potassium neodymium telluride (KNdTe2) (R-3m); r2SCAN+rVV10; mean K on-site force constant 31 N/m; mean Nd on-site force constant 92 N/m; mean Te on-site force constant 71 N/m
ordered Ga0.5Al0.5As0.5P0.5 (R3m); DFT (r2SCAN); mean Ga on-site force constant 151 N/m; mean Al on-site force constant 180 N/m; mean As on-site force constant 192 N/m; mean P on-site force constant 186 N/m
perovskite GdMnO3; r2SCAN+U; mean Gd on-site force constant 203 N/m; mean Mn on-site force constant 321 N/m; mean O on-site force constant 170 N/m
Ni2Zn3Ge (Fd-3m); DFT (r2SCAN); mean Ni on-site force constant 137 N/m; mean Zn on-site force constant 73 N/m; mean Ge on-site force constant 179 N/m
MnNiP (P-62m); DFT (r2SCAN); mean Mn on-site force constant 119 N/m; mean Ni on-site force constant 147 N/m; mean P on-site force constant 184 N/m
NaSi2N3 (Cmc2_1); DFT (r2SCAN); mean Na on-site force constant 71 N/m; mean Si on-site force constant 572 N/m; mean N on-site force constant 414 N/m
CuSe2Br (P2_1/c); r2SCAN+rVV10; mean Cu on-site force constant 77 N/m; mean Se on-site force constant 127 N/m; mean Br on-site force constant 68 N/m
magnesium cobalt oxide (Mg3CoO4) (Cmmm); r2SCAN+U; mean Mg on-site force constant 184 N/m; mean Co on-site force constant 191 N/m; mean O on-site force constant 189 N/m
strontium manganese titanium oxide (Sr4MnTiO8) (Cmmm); r2SCAN+U; mean Sr on-site force constant 126 N/m; mean Mn on-site force constant 441 N/m; mean Ti on-site force constant 335 N/m; mean O on-site force constant 170 N/m
scandium nickel carbide (Sc3NiC4) (Immm); DFT (r2SCAN); mean Sc on-site force constant 211 N/m; mean Ni on-site force constant 209 N/m; mean C on-site force constant 253 N/m
Al4CO4 (Cmc2_1); DFT (r2SCAN); mean Al on-site force constant 376 N/m; mean C on-site force constant 375 N/m; mean O on-site force constant 298 N/m
Ba3GeS5 (I4/mcm); r2SCAN+rVV10; mean Ba on-site force constant 64 N/m; mean Ge on-site force constant 282 N/m; mean S on-site force constant 104 N/m
intermetallic PdAu15 (P-6m2); DFT (r2SCAN); mean Pd on-site force constant 90 N/m; mean Au on-site force constant 95 N/m
Sc11Ge10 (I4/mmm); DFT (r2SCAN); mean Sc on-site force constant 112 N/m; mean Ge on-site force constant 114 N/m
AgAlSeS (Cc); DFT (r2SCAN); mean Ag on-site force constant 45 N/m; mean Al on-site force constant 185 N/m; mean Se on-site force constant 139 N/m; mean S on-site force constant 152 N/m
Ge; DFT (r2SCAN); mean Ge on-site force constant 186 N/m
TiRu7O16 (Immm); DFT (r2SCAN); mean Ti on-site force constant 168 N/m; mean Ru on-site force constant 441 N/m; mean O on-site force constant 228 N/m
CuMg(SO4)2 (P2_1/c); DFT (r2SCAN); mean Cu on-site force constant 201 N/m; mean Mg on-site force constant 158 N/m; mean S on-site force constant 1245 N/m; mean O on-site force constant 382 N/m
Na2Se2O7 (P-1); DFT (r2SCAN); mean Na on-site force constant 45 N/m; mean Se on-site force constant 932 N/m; mean O on-site force constant 272 N/m
Mg2CdZnSe4 (I-42m); r2SCAN+rVV10; mean Mg on-site force constant 101 N/m; mean Cd on-site force constant 90 N/m; mean Zn on-site force constant 97 N/m; mean Se on-site force constant 122 N/m
potassium sodium indium arsenide (K2NaInAs2) (Ibam); r2SCAN+rVV10; mean K on-site force constant 26 N/m; mean Na on-site force constant 43 N/m; mean In on-site force constant 112 N/m; mean As on-site force constant 82 N/m
TeO2 (C2); DFT (r2SCAN); mean Te on-site force constant 414 N/m; mean O on-site force constant 211 N/m
rubidium molybdenum sulfide (Rb2MoS4) (Pnma); r2SCAN+rVV10; mean Rb on-site force constant 28 N/m; mean Mo on-site force constant 518 N/m; mean S on-site force constant 138 N/m
AgGeF6 (P-1); DFT (r2SCAN); mean Ag on-site force constant 195 N/m; mean Ge on-site force constant 558 N/m; mean F on-site force constant 153 N/m